| Crystal | Space group | Method | Bulk elastic modulus [GPa] |
|---|---|---|---|
| Pd8TeSe | C2 | PET-OMAD-S (machine-learned potential) | 158 |
| FrGaP (francium gallium phosphide) | Immm | PET-MAD-S 1.6 (machine-learned potential) | 24 |
| Fe-Co-Pt compound FeCo<sub>2</sub>Pt | P4mm | PBEsol | 235 |
| Sc-Rh-Pt compound Sc<sub>3</sub>RhPt<sub>3</sub> | R-3 | PET-MAD-S 1.6 (machine-learned potential) | 126 |